Simulation summary

The (001) surface plane of Ti₃Pt₄Bi₂Sb₂ [I4̄2m] (terminated by a half layer of Pt over TiBi₂) was studied in DFT (r2SCAN), where its work function φ equals 4.51 eV. The (001) surface plane of Pt₂CuZn [I4/mmm] (terminated by a half layer of CuZn over 2 Pt) was studied in DFT (r2SCAN), where its work function φ equals 4.31 eV. The (111) surface plane of Sc₄Ir₇Ge₆ [Im3̄m] (terminated by 3 Ge over Sc₄Ir₆) was studied in DFT (r2SCAN), where its work function φ equals 4.56 eV. Within DFT (r2SCAN), the (111) surface plane of CoAl₆ [Cmcm] (terminated by Al over Al, Al and Al) is found to have a work function φ of 4.16 eV. Within DFT (r2SCAN), the (110) surface plane of Ca₃MgIn [Cmcm] (terminated by Ca over Mg, Ca and In) is found to have a work function φ of 3.02 eV. The (001) surface of CuMg6ZnO8 [P4/mmm] (ending in Mg2O2 over MgZnO2) was studied in DFT (r2SCAN), where its work function φ equals 3.24 eV. Within DFT (r2SCAN), the (130) surface plane of Ba₄Y₂Cu₅FeO₁₄ [Cmmm] (terminated by O over O and O) is found to have a work function φ of 4.25 eV. Within DFT (r2SCAN), the (101) surface plane of Sc₂Mg₂Ag₂AuZn [P4̄m2] (terminated by 2 Sc over AuZn) is found to have a work function φ of 2.83 eV. Within DFT (r2SCAN), the (0001) surface plane of Ba₅Al₅Sn [P6̄m2] (terminated by a half layer of Ba over BaAl) is found to have a work function φ of 2.42 eV. Within DFT (r2SCAN), the (201̄) surface plane of Ca₃Zn₂Al₄ [C2/m] (terminated by Zn over Ca) is found to have a work function φ of 3.50 eV. The (10-11) surface of Tl [P63/mmc] (ending in Tl over Tl) was studied in DFT (r2SCAN), where its work function φ equals 3.40 eV. In experiments on Tl (P63/mmc), the work function is 4.02 eV. The (100) surface of W2NiP3 [C2/m] (ending in half a plane of P over P and W2P) was studied in DFT (r2SCAN), where its work function φ equals 4.79 eV.